First-principles data

At the rev-vdW-DF2 level, gaseous Mo(C10H9)(allyl)(CO)2 (C10H9 has SMILES Cc1cc2cccc[c-]2c1) (from the crystal with space group P21/c, 4 formula units per primitive cell) shows a μ of 4.52 D and a d_avg(Mo–C) of 2.268 Å.
At the scalar-relativistic r2SCAN level, the isolated neutral Na–Br diatomic system (lowest electronic state found, positive if the Br end is positive) shows a dipole moment at a separation of 0.5 Å of 2.89 D, a dipole moment at a separation of 0.6 Å of 2.47 D, a dipole moment at a separation of 0.7 Å of 1.33 D, a dipole moment at a separation of 0.8 Å of 0.40 D, a dipole moment at a separation of 0.9 Å of -0.21 D and a dipole moment at a separation of 1 Å of -0.69 D.
According to scalar-relativistic r2SCAN, the isolated neutral Br–Ba diatomic system (lowest electronic state found, positive if the Ba end is positive) has a dipole moment at a separation of 0.7 Å of -0.09 D, a dipole moment at a separation of 0.8 Å of 0.77 D, a dipole moment at a separation of 0.9 Å of 1.47 D, a dipole moment at a separation of 1 Å of 1.70 D, a dipole moment at a separation of 1.1 Å of 1.34 D and a dipole moment at a separation of 1.2 Å of 0.94 D.
According to scalar-relativistic r2SCAN, the isolated neutral Ti–Zr diatomic system (lowest electronic state found, positive if the Zr end is positive) has a dipole moment at a separation of 0.6 Å of 2.74 D, a dipole moment at a separation of 0.7 Å of 2.60 D, a dipole moment at a separation of 0.8 Å of 1.69 D, a dipole moment at a separation of 0.9 Å of 1.01 D, a dipole moment at a separation of 1 Å of 0.28 D and a dipole moment at a separation of 1.1 Å of 0.45 D.
At the scalar-relativistic r2SCAN level, the isolated neutral Sn–Ir diatomic system (lowest electronic state found, positive if the Ir end is positive) shows a dipole moment at a separation of 0.9 Å of -0.92 D, a dipole moment at a separation of 1 Å of -0.26 D, a dipole moment at a separation of 1.1 Å of -0.15 D, a dipole moment at a separation of 1.2 Å of -0.13 D, a dipole moment at a separation of 1.3 Å of -0.21 D and a dipole moment at a separation of 1.4 Å of -1.37 D.
At the PBE0-D3(BJ) level, gaseous SnI (remark: spin-orbit coupling is treated only roughly) shows a μ of 2.17 D, an E(HOMO) of -5.00 eV, a calculated frontier orbital energy gap of 1.76 eV, a zero-point vibrational energy (ZPVE) of 1.2 kJ/mol, a standard molar entropy at 298 K of 272 J/(mol K) and a calculated harmonic wavenumber of the strongest IR absorption band of 196 cm⁻¹.
At the ωB97M-V without VV10//ωB97X-D3(BJ) level, gaseous In(NEtMe)2 (name: bis(ethylmethylamido)indium) shows a dipole moment μ of 0.65 D.
According to ωB97M-V without VV10//ωB97X-D3(BJ), gaseous SiMe2(CF3) (name: dimethyl(trifluoromethyl)silicon) has a dipole moment μ of 3.05 D.
At the ωB97X-D3(BJ) level, gaseous Ti(HCOO)F3 shows a μ of 2.82 D.
At the ωB97M-V without VV10//ωB97X-D3(BJ) level, gaseous InMe2(OtBu) (name: (tert-butoxo)dimethylindium) shows a dipole moment μ of 1.97 D.
At the ωB97X-D3(BJ) level, gaseous RuH(NH2)Cl2(CO)2 shows a μ of 5.66 D.
At the PBE0-D3(BJ) level, gaseous [Ti(OEt)4]2 shows a μ of 0.12 D, an E(HOMO) of -7.43 eV, a calculated frontier orbital energy gap of 6.46 eV, a zero-point vibrational energy (ZPVE) of 1485.6 kJ/mol, a standard molar entropy at 298 K of 952 J/(mol K) and a calculated harmonic wavenumber of the strongest IR absorption band of 1149 cm⁻¹.
At the scalar-relativistic r2SCAN level, an isolated pair of neutral Sr and Xe atoms (lowest electronic state found, positive if the Xe end is positive) shows a dipole moment at a separation of 0.35 Å of -0.71 D, a dipole moment at a separation of 0.4 Å of -1.20 D, a dipole moment at a separation of 0.45 Å of -0.12 D, a dipole moment at a separation of 0.5 Å of -2.37 D, a dipole moment at a separation of 0.6 Å of -2.31 D and a dipole moment at a separation of 0.7 Å of -1.85 D.
According to ωB97M-V without VV10//ωB97X-D3(BJ), gaseous In(NHMe)3 (name: tris(methylamido)indium) has a dipole moment μ of 1.33 D.
According to PBE0-D3(BJ), gaseous LaEtCl2 has a μ of 4.41 D, an E(HOMO) of -6.67 eV, a calculated frontier orbital energy gap of 4.70 eV, a zero-point vibrational energy (ZPVE) of 167.4 kJ/mol, a standard molar entropy at 298 K of 401 J/(mol K) and a calculated harmonic wavenumber of the strongest IR absorption band of 307 cm⁻¹.
At the PBE0-D3(BJ) level, gaseous Al(CH3)ClF shows a molecular dipole moment of 2.20 D, a HOMO energy (E_HOMO) of -9.05 eV, a calculated HOMO-LUMO gap (E_LUMO − E_HOMO) of 8.13 eV, a zero-point vibrational energy (ZPVE) of 104.2 kJ/mol and a standard molar entropy at 298 K of 331 J/(mol K).
At the rev-vdW-DF2 level, gaseous Ga(acac)(Me)2 (from the crystal with space group P-1, 2 formula units per primitive cell, hypothetical packing copied from the In analogue) shows a μ of 2.88 D, a lowest harmonic wavenumber of 23 cm⁻¹, a d_avg(Ga–O) of 1.979 Å and a d_avg(Ga–C) of 1.961 Å.
At the PBE0-D3(BJ) level, gaseous [InCl2(NMe2)]2 shows a μ of 0.24 D, an E(HOMO) of -8.05 eV, a calculated frontier orbital energy gap of 6.12 eV, a zero-point vibrational energy (ZPVE) of 448.9 kJ/mol, a standard molar entropy at 298 K of 593 J/(mol K) and a calculated harmonic wavenumber of the strongest IR absorption band of 939 cm⁻¹.
According to scalar-relativistic r2SCAN, the isolated neutral P–Bi diatomic system (lowest electronic state found, positive if the Bi end is positive) has a dipole moment at a separation of 0.3 Å of 1.08 D, a dipole moment at a separation of 0.35 Å of 2.10 D, a dipole moment at a separation of 0.4 Å of 2.77 D, a dipole moment at a separation of 0.45 Å of 0.73 D, a dipole moment at a separation of 0.5 Å of 1.56 D and a dipole moment at a separation of 0.6 Å of -1.03 D.
According to PBE0-D3(BJ), gaseous SeEt2 has a μ of 1.65 D, an E(HOMO) of -5.96 eV, a calculated frontier orbital energy gap of 5.75 eV, a zero-point vibrational energy (ZPVE) of 346.8 kJ/mol, a standard molar entropy at 298 K of 358 J/(mol K) and a calculated harmonic wavenumber of the strongest IR absorption band of 3043 cm⁻¹.
According to PBE0-D3(BJ), gaseous MoCp(CO)2(NO) has a molecular dipole moment of 3.78 D, a HOMO energy (E_HOMO) of -6.39 eV, a calculated HOMO-LUMO gap (E_LUMO − E_HOMO) of 4.58 eV, a zero-point vibrational energy (ZPVE) of 288.9 kJ/mol and a standard molar entropy at 298 K of 442 J/(mol K).
At the PBE0-D3(BJ) level, gaseous [Y(nPr)3]2 shows a μ of 0.71 D, an E(HOMO) of -5.58 eV, a calculated frontier orbital energy gap of 5.12 eV, a zero-point vibrational energy (ZPVE) of 1442.1 kJ/mol, a standard molar entropy at 298 K of 878 J/(mol K) and a calculated harmonic wavenumber of the strongest IR absorption band of 2722 cm⁻¹.
At the ωB97X-D3(BJ) level, gaseous Ir(C2H5)(acac)I (acac: acetylacetonate) shows a μ of 6.79 D.
According to PBE0-D3(BJ), gaseous TiCp(OMe)3 has a μ of 1.84 D, an E(HOMO) of -6.84 eV, a calculated frontier orbital energy gap of 6.23 eV, a zero-point vibrational energy (ZPVE) of 551.2 kJ/mol, a standard molar entropy at 298 K of 526 J/(mol K) and a calculated harmonic wavenumber of the strongest IR absorption band of 1200 cm⁻¹.